r2SCAN+U+rVV10 predicts that a (001) slab of Ti4F15 [P2_1] has a surface energy of 0.20 J/m².
r2SCAN predicts that Ti2Mo2Al [R-3m] has a bulk modulus B of 160 GPa.
r2SCAN+rVV10 gives LiBaGaAl2N4 [P4_2/m] a rigidity modulus of 91 GPa and an elastic modulus of 224 GPa.
a learned potential, at 300 K with vibrations, on a structure that the potential relaxed and DFT didn't predicts that RbBa4O4 [I4/m] has a volume at room temperature from a machine-learned potential including vibrational effects of 24.89 Å³ per atom.
r2SCAN gives NbRhSn [F-43m] a rigidity modulus of 71 GPa and an elastic modulus of 186 GPa.
r2SCAN gives the (11-22) surface of Zr3V2Si3C [P63/mcm] a surface energy of 2.18 J/m².
r2SCAN+rVV10 predicts that ordered In0.5Ga0.5As [Pna2_1] has a magnetization M of 0.00 μ_B/atom.
r2SCAN+U gives the point defect Vac_O^0 in Li4Be3V3O12Cl [P-43n] a vacancy-induced change in total magnetic moment of 0.00 μ_B.